First-principles data

formula & space group & case & functional & remark & surface energy [J/m2] \\
\hline
Cs2AuH5 & I4mm, #107 & (1 0 0) surface, 6.2 Å film & hybrid DFT (HSE06) & - & 0.1 \\
SrIn8 & I4/mmm & (100) surface, 14.7 Å film & PET-OMAD-S (machine-learned potential) & - & 0.4 \\
BaPd2P4 & I4/mmm & (100) surface, 10.2 Å film & PET-OMat-S (machine-learned potential) & - & 0.5 \\
BaPtGa & P213 & (001) surface, 13.6 Å film & r2SCAN+rVV10+SOC & doubtful: it includes the strain energy of another functional's geometry & 1.0 \\
Hf3Zn2 & P4/mmm & (101) surface, 9.5 Å film & hybrid DFT (HSE06) & doubtful: it includes the strain energy of another functional's geometry & 2.0 \\
MoPt2 & Immm, #71 & (0 0 1) surface, 12.4 Å film & PET-OMat-S (machine-learned potential) & - & 2.1 \\
Co2Ni2Cu & P-3m1, #164 & (10-10) surface, 8.5 Å film & hybrid DFT (HSE06) & doubtful: it includes the strain energy of another functional's geometry & 1.7 \\
Rb2K2OBr2 & I4/mmm, #139 & (1 0 0) surface, 10.3 Å film & hybrid DFT (HSE06) & - & 0.2 \\
Pt2GeSn & Pmmn, #59 & (1 0 0) surface, 7.9 Å film & DFT (LDA) & doubtful: it includes the strain energy of another functional's geometry & 1.3 \\
TaFeB & P-62m, #189 & (10-10) surface, 5.1 Å film & DFT (PBEsol) & - & 4.1 \\
Sr5N2S2 & C2/m, #12 & (0 1 0) surface, 9.7 Å film & DFT (PBEsol) & - & 0.6 \\
CuCrS2 & R3m & (11-20) surface, 3.5 Å film & DFT (r2SCAN) & doubtful: it includes the strain energy of another functional's geometry & 0.6 \\
MgY3Ir3Zn2 & Amm2 & (010) surface, 18.3 Å film & SG4 & doubtful: it includes the strain energy of another functional's geometry & 1.6 \\
HoOH & F-43m, #216 & (1 1 0) surface, 5.5 Å film & DFT (PBEsol) & - & 1.1 \\
Y3Pd2 & P4/mbm & (100) surface, 3.8 Å film & HISS & doubtful: it includes the strain energy of another functional's geometry & 1.2 \\
ZrRhAs & Pnma, #62 & (0 1 0) surface, 3.9 Å film & DFT (PBEsol) & - & 2.0 \\
TlInF3 & I4/mmm, #139 & (1 0 0) surface, 4.3 Å film & hybrid DFT (HSE06) & - & 0.2 \\
Cd3ZnSe3Te & Cm, #8 & (0 1 0) surface, 8.6 Å film & DFT (r2SCAN) & - & 0.3 \\
Sr8Ag & I4/mmm, #139 & (1 0 0) surface, 13.7 Å film & optB88-vdW & doubtful: it includes the strain energy of another functional's geometry & 0.4 \\
K2CaSn2S4 & C2/m, #12 & (0 1 0) surface, 6.0 Å film & SevenNet-l3i5 (machine-learned potential) & - & 0.3 \\
Cu2SiSeTe2 & Cmc2_1, #36 & (1 0 0) surface, 12.2 Å film & DFT (PBEsol) & - & 0.2 \\
Pb3S2Se & P2_1/m, #11 & (0 1 0) surface, 8.4 Å film & MS2 & doubtful: it includes the strain energy of another functional's geometry & 0.3 \\
Ag4Cu & P4/mmm, #123 & (1 1 0) surface, 6.1 Å film & DFT (PBEsol) & - & 1.2 \\
Sc5SeS5 & C2/m, #12 & (1 0 0) surface, 5.5 Å film & DFT (PBEsol) & - & 1.7 \\
LaYP2 & R-3m, #166 & (11-20) surface, 10.2 Å film & hybrid DFT (HSE06) & doubtful: it includes the strain energy of another functional's geometry & 1.4 \\
Au2AgZn & P4/mmm, #123 & (1 1 0) surface, 4.2 Å film & DFT (PBEsol) & - & 1.0 \\
Ta3Mo4Cr & P4/mmm & (110) surface, 6.7 Å film & SevenNet-0 (machine-learned potential) & - & 2.7 \\
ZrP2O7 & Pnnm, #58 & (0 0 1) surface, 8.2 Å film & SevenNet-0 (machine-learned potential) & - & 1.2 \\
Pd5NiGeSi2 & Amm2, #38 & (0 1 0) surface, 16.9 Å film & MACE-MPA-0 (machine-learned potential) & - & 1.4 \\
La2Se3 & R-3c & (0001) surface, 13.0 Å film & DFT (r2SCAN) & - & 0.3 \\
TaNbNi2Al4 & Cm, #8 & (0 1 0) surface, 3.8 Å film & DFT (PBEsol) & - & 1.8 \\
Sc5ZrIn4 & P4/mmm, #123 & (1 1 0) surface, 4.6 Å film & SevenNet-l3i5 (machine-learned potential) & - & 0.7 \\